{"formula": "monoclinic Cd5PbSeS4Te", "sg": "#8", "xc": "PBEsol", "remark": "doubtful", "hole effective mass m_h* harmonically averaged over directions [mₑ]": 0.848}
{"formula": "In3Ga3AlBN8", "sg": "Cm", "xc": "PBE", "hole effective mass m_h* harmonically averaged over directions [mₑ]": 0.321}
{"formula": "rhombohedral InSe", "sg": "#160", "case": "two-dimensional crystal, 3L", "xc": "PBEsol+D3", "hole effective mass m_h* harmonically averaged over directions [mₑ]": 1.464}
{"formula": "Cd2Hg2Zn4P4BrCl3", "sg": "Fmm2", "xc": "LDA", "hole effective mass m_h* harmonically averaged over directions [mₑ]": 0.528}
{"formula": "monoclinic Ge2SSe", "sg": "#11", "case": "two-dimensional crystal, 3L", "xc": "GLLB-SC", "hole effective mass m_h* harmonically averaged over directions [mₑ]": 0.599}
{"formula": "CdI2-type HfS2", "case": "two-dimensional crystal, 3L", "xc": "PBEsol", "hole effective mass m_h* harmonically averaged over directions [mₑ]": 0.241}
{"formula": "trigonal Zn3CdS2Se2", "sg": "#156", "xc": "revPBE", "hole effective mass m_h* harmonically averaged over directions [mₑ]": 0.364}
{"formula": "monoclinic W3S4Se2", "sg": "#8", "xc": "RPBE", "hole effective mass m_h* harmonically averaged over directions [mₑ]": 0.673}
{"formula": "monoclinic Mg4Pb2I11Br", "sg": "#6", "xc": "PBEsol+D3(BJ)", "hole effective mass m_h* harmonically averaged over directions [mₑ]": 0.928, "PbMg2I6–PbMg2Br6 mixing energy (R3m endmembers as reference) [meV/atom]": 1.655}
{"formula": "monoclinic SnGe3Se4", "sg": "#11", "case": "two-dimensional crystal, 2L", "xc": "LDA", "hole effective mass m_h* harmonically averaged over directions [mₑ]": 0.265}
{"formula": "tetragonal GaLiO2", "sg": "#92", "xc": "LDA", "remark": "doubtful", "hole effective mass m_h* harmonically averaged over directions [mₑ]": 4.456}
{"formula": "monoclinic ZnLiPTe2Se2", "sg": "#5", "xc": "rev-vdW-DF2", "hole effective mass m_h* harmonically averaged over directions [mₑ]": 0.587, "LiZnPTe4–LiZnPSe4 mixing energy (I-4 endmembers as reference) [meV/atom]": 5.070}
{"formula": "monoclinic Co2SbAsSe2", "sg": "#4", "xc": "PBEsol", "hole effective mass m_h* harmonically averaged over directions [mₑ]": 0.419, "isotropic shear modulus μ (Hill approximation) [GPa]": 90.85, "Young's modulus (Voigt–Reuss–Hill average) [GPa]": 221.8, "ν_VRH": 0.221, "longitudinal wave speed c_L in a polycrystal [km s⁻¹]": 5.631}
{"formula": "orthorhombic ZrNBr", "sg": "#59", "xc": "GLLB-SC", "remark": "doubtful", "hole effective mass m_h* harmonically averaged over directions [mₑ]": 0.804}
{"formula": "Cd3HgZn4Se8", "sg": "R3m", "xc": "PBE", "hole effective mass m_h* harmonically averaged over directions [mₑ]": 0.123, "isotropic shear modulus μ (Hill approximation) [GPa]": 19.26, "Young's modulus (Voigt–Reuss–Hill average) [GPa]": 51.07, "elastic stiffness constant C11 [GPa]": 76.42, "elastic stiffness constant C12 [GPa]": 34.12, "elastic stiffness constant C13 [GPa]": 32.08}
{"formula": "trigonal Zn2Cd3MgO6", "sg": "#156", "xc": "PBEsol", "remark": "doubtful", "hole effective mass m_h* harmonically averaged over directions [mₑ]": 1.054}